PBE0 run on W2CrMoO12 (Pmm2) (remark: doubtful: it includes the strain energy of another functional's geometry) finished: energy of mixing ΔE_mix (reference states: WMoO6 and WCrO6, both in space group Amm2) = 23.12 meV per atom